ordered Hf$_{0.75}$Zr$_{0.25}$N (Imm2); DFT-r2SCAN; calculated band gap 0.00 eV